Simulation summary

WReS<sub>2</sub>Se<sub>2</sub> (P-6m2) was studied in rev-vdW-DF2, where its DOS near E<sub>F</sub> (about ±0.2 eV) equals 0.476 states/eV per atom.